Simulation summary

We ran r2SCAN+rVV10 on hydroxylated MgO(111) (13.1 bridging OH/nm²) after OH → Br exchange at 9.8 sites per nm² (surface area of 0.92 nm² per cell) (remark: a rebuilt layer, which a real surface needn't reach; from a provisional projection) and found that its pre-modification mean ICOHP of the back bonds to O that survive, at surface Mg that becomes bonded to 1 added Br is -1.39 eV and its final-state average ICOHP of the unbroken back bonds to O of surface Mg atoms having 1 added Br neighbors is -1.46 eV.

We ran r2SCAN+rVV10 on reconstructed hydroxylated hexagonal La2O3(0001) (OH-terminated) with 7.5 OH/nm² replaced by Br (surface area of 1.20 nm² per cell) (remark: a rebuilt layer, which a real surface needn't reach; from a provisional projection) and found that its pre-modification mean ICOHP of the back bonds to O that survive, at surface La that becomes bonded to 1 added Br is -3.35 eV and its final-state average ICOHP of the unbroken back bonds to O of surface La atoms having 1 added Br neighbors is -3.65 eV.